Calculated properties

crystal  symmetry  method  result
Nb7Fe6 mu phase  -  r2SCAN+rVV10  elongation of the equilibrium shape 1.01; flatness of the equilibrium shape 1; mean surface energy of the equilibrium shape 2.92 J/m²; formation energy of a 5 nm particle 0.312 eV per atom; sphericity of the equilibrium shape 0.98
Sc2Al  P63/mmc  r2SCAN meta-GGA  elongation of the equilibrium shape 1.08; flatness of the equilibrium shape 1; share of the equilibrium shape on its main form of face 49 %; mean surface energy of the equilibrium shape 1.37 J/m²; formation energy of a 5 nm particle -0.145 eV per atom; sphericity of the equilibrium shape 0.94
nickelphosphide (trinickel phosphide)  -  r2SCAN meta-GGA  elongation of the equilibrium shape 1.18; flatness of the equilibrium shape 1; share of the equilibrium shape on its main form of face 52 %; mean surface energy of the equilibrium shape 1.667 J/m²; formation energy of a 5 nm particle -0.293 eV per atom; sphericity of the equilibrium shape 0.92
Nb4CrSi3  I4/mcm  r2SCAN meta-GGA  elongation of the equilibrium shape 1; flatness of the equilibrium shape 1.05; share of the equilibrium shape on its main form of face 33 %; mean surface energy of the equilibrium shape 2.398 J/m²; formation energy of a 5 nm particle -0.356 eV per atom; sphericity of the equilibrium shape 0.98
PrGeBi  Cmcm  r2SCAN+rVV10  elongation of the equilibrium shape 1.02; flatness of the equilibrium shape 1.15; share of the equilibrium shape on its main form of face 23 %; mean surface energy of the equilibrium shape 0.88 J/m²; formation energy of a 5 nm particle -0.598 eV per atom; sphericity of the equilibrium shape 0.95
ε1-tricopper germanide  Pmmn  r2SCAN meta-GGA  elongation of the equilibrium shape 1.07; flatness of the equilibrium shape 1; mean surface energy of the equilibrium shape 1.126 J/m²; formation energy of a 5 nm particle 0.126 eV per atom; sphericity of the equilibrium shape 0.93
Ag3ZnF6  P21/c  r2SCAN+rVV10  elongation of the equilibrium shape 1.076; flatness of the equilibrium shape 1.26; share of the equilibrium shape on its main form of face 36 %; mean surface energy of the equilibrium shape 0.60 J/m²; formation energy of a 5 nm particle -1.581 eV per atom
Dy4S3Br  P63/mmc  r2SCAN meta-GGA  elongation of the equilibrium shape 1; flatness of the equilibrium shape 6.77; share of the equilibrium shape on its main form of face 78 %; mean surface energy of the equilibrium shape 0.26 J/m²; formation energy of a 5 nm particle -1.904 eV per atom; share of the equilibrium shape on {0001} 77.5 %